First-principles data

When C13H15NO2 (P-1) is calculated with r²SCAN+rVV10, the average C Bader charge is 0.11 e, the average H Bader charge is 0.08 e, the average O Bader charge is -0.98 e and the average N Bader charge is -0.69 e. We ran r²SCAN+rVV10 on KTl2InCl6 (R-3) and found that its energy separation between the two highest valence bands is 0.10 eV. When Y5Rh6In (Immm) is calculated with r²SCAN, the bare Drude plasma energy is 3.67 eV, the lowest bare plasma energy over all polarisations is 3.28 eV, the position of the lowest plasmon resonance is 11.70 eV, the Q_LSP (−ε′/ε″) at 633 nm is 0.31, the solar absorptance of an opaque sample is 42 % and the VLT (10 nm film) is 42 %. We ran r²SCAN shifted to the HSE06 gap on Tl4Mo5O17 (P-1) and found that its RI at 589 nm (vibration direction 35° from b) is 2.25, its refractive index at 589 nm for light polarized at 56° to a is 2.29 and its n(589 nm) at 37° from c is 2.34.